Simulation summary

sulfur at the Σ17 (530) symmetric grain boundary with tilt axis [001] in body-centred cubic molybdenum, interstitially segregated, 3.46 solute atoms per square nanometre by LAK + Landauer transport (remark: the same calculation in r2SCAN missed its lab check on pure metals' clean boundaries; the solute changed the boundary's structure; may not be converged) => excess specific resistance relative to the clean boundary 0.146 fΩ m², AR 1.08 fΩ m², R̄ 55.6 %, Landauer conductance per unit cross-sectional area 0.5135 ×10¹⁵ S/m²
gas-phase ion-pair formation e⁻ + AlMe2(SiH3) → AlMe(SiH3)⁺ + CH3⁻ + e⁻ by PBE0-D3(BJ)//ωB97X-D3(BJ) (remark: not checked against measurements) => Eth (thermochemical, 0 K) 9.64 eV
4H-SiC, Na-on-Si substitution, 4H, Si(k) site, q = -3, defect concentration 1×10²⁰ cm⁻³, free-carrier scattering neglected by r²SCAN + T-matrix and Boltzmann transport (remark: this method missed its lab check on dopants that give free carriers; the defect's scattering is probably a little low) => lattice thermal conductivity perpendicular to the c axis at 300 K 236 W m⁻¹ K⁻¹, phonon thermal conductivity parallel to the c-axis at T = 300 K 201 W m⁻¹ K⁻¹
dissociation of gaseous FeF2(CO)⁻ into FeF2⁻ and CO by ωB97M-V//ωB97X-D3(BJ) (remark: not checked against measurements; spin-contaminated) => fragmentation energy at 0 K 0.41 eV
2×1 reconstruction of the clean Si(001) surface, reaction BH3(g) → BH2* + H* (dissociative adsorption) at neighbouring atoms of two dimers in one row (bare Si and bare Si), 2.36 nm² slab cell by r²SCAN+rVV10 (remark: this method missed its lab check on barriers; a higher saddle may lie on the way; the path was followed in a higher electronic state; the saddle covers only a later part of the step) => activation barrier relative to the adsorbed state 0.80 eV, ΔETS with reactants at infinite separation as reference -1.39 eV, activation energy for the back reaction 0.67 eV
hydroxyl-covered (0001) face of alpha-Al2O3 with 15.3 bridged OH groups/nm², band of the bend of OH bonded to two Al (the 4th highest in wavenumber of 4 such; one mode per cell) at the reacting site after the step O-H* + MoOCl4 → O-MoOCl3* + HCl, lateral cell size 1.4 nm² by rev-vdW-DF2 (remark: not checked against measurements; the product may have lower forms; less sure, as it couples to atoms that were held) => surface-normal component of the infrared intensity per cell 5.5 km/mol
electron-impact cracking of AlCl2(AsH3) gas to AlCl(AsH3)⁺ + Cl + 2e⁻ by CCSD(T)//ωB97X-D3(BJ) (remark: not checked against measurements) => Eth (thermochemical, 0 K) 11.02 eV
perovskite SrTiO3 with 2 Nd for Sr and 1 Sr vacancy in 4 formula units, lowest arrangement found, stress-free, space group Cm, pseudocubic axes a ≤ b ≤ c, single domain at 0 K and fixed strain by DFT (LDA) (remark: the same calculation in r2SCAN+rVV10 missed its lab check; functionals disagree over twofold along one direction; the cell is polar, so this may be a frozen ferroelectric's response; omits the quantum motion that keeps real SrTiO3 non-polar) => isotropic average of the static dielectric tensor 123, static εr (E ∥ a) 158, static permittivity εb 117, static k value in the c direction 94.4
clean Rh(111), ordered monolayer of the thiol C18H38S (R-SH → RS* + ½ H2, R = octadecyl), 4.6 molecules/nm², 2 per cell by rev-vdW-DF2 (remark: this kind of calculation missed its lab check; such changes were mostly too negative) => work function shift relative to the uncoated surface -1.73 eV
Si2H6 on the Si-terminated PtSi(011) surface (axes b < a < c) by optB88-vdW//rev-vdW-DF2 (remark: the same calculation in rev-vdW-DF2 missed its lab check) => adsorption energy E_ads (negative = bound) -0.44 eV, ΔE_form (ref. SiH4(g) and H2(g)) -0.31 eV
gas-phase reaction Ag(dmae) → Ag + dmae, dmae: 2-dimethylaminoethoxo by CCSD(T)//PBE0-D3(BJ) (remark: not checked against measurements) => enthalpy of bond dissociation at 298 K 230.9 kJ mol⁻¹
a-InGaZnO (In:Ga:Zn = 1:1:2), Ga atom (bonded to 4 O; 3.29 Å from the defect) at an O vacancy holding one H (charge -1; as H on metal; the missing O was bonded to 1 Ga and 2 Zn; nearest metals Zn at 1.6 Å, Zn at 1.9 Å, Ga at 2.0 Å, Zn at 2.9 Å and Ga at 3.3 Å) by HSE06 on r²SCAN geometries (remark: such values missed their lab check; a learned potential made the glass; it may ionize in a larger cell; metals trap two of the electrons, and in HSE06 such forms are almost never as stable as charge +1) => ⁷¹Ga NMR quadrupolar coupling parameter C_Q 13.4 MHz
H interstitial in 4:1:1 (In:Ga:Zn) amorphous In-Ga-Zn oxide, Fermi level at the conduction band edge, relative to ½H2 by HSE06 (relaxed in HSE06) (remark: a learned potential made the glass; not checked against measurements; some of its traps are shallow in r2SCAN, and may ionise in a larger cell) => std. dev. of formation energy over sites, q = -1 0.41 eV
Ca-doped monoclinic HfO2 (P21/c) with Ca on 9.38% of cation sites and charge-compensating vacancies on 4.69% of O sites, σ = 0, single SQS configuration, Hf29Ca3O61 by HSE06 on r²SCAN+rVV10 geometries (remark: not checked against measurements; the polar phase is strongly distorted; a more distorted form of the stress-free polar phase is lower) => ΔE relative to the polar Pca2_1 phase -28.6 meV per formula unit
aqueous-phase scission of the tungsten–oxygen bond in WO2(OH)-OWO2OH (a molecular model for WO3) by the F⁻ ion, 3 added explicit waters, c(etchant) = 1 mol/L, via initial addition of the new group to the metal by PBE0-D3(BJ)/SMD//B3LYP-D4 (remark: this method missed its lab check; includes the metal's uptake of water; the metal may hold too few waters; forms with a further bridge, which can be much lower, were left out) => product-complex free energy at 25 °C, referenced to the free reactants -42.8 kJ mol⁻¹
anatase TiO2(001) hydroxylated to 4.7 terminal OH groups/nm², C atom (in C9H21O6Ti; bonded to 2 O and 2 C) of the adsorbed product of the step O-Ti(OiPr)3* + O3 → O-Ti(OiPr)2(OCMe2-OOOH)* (earlier: Ti(OiPr)4 binds at O-H and loses OiPr as iPrOH), surface coverage 0.78 nm⁻² by PBEsol ΔSCF on r²SCAN+rVV10 geometries (remark: its lab check passed, but had no case like this; the real surface's full reconstruction is left out; the product may have lower forms) => BE(C 1s) relative to E_vac of the surface prior to adsorption (single-line experimental calibration) 293.15 eV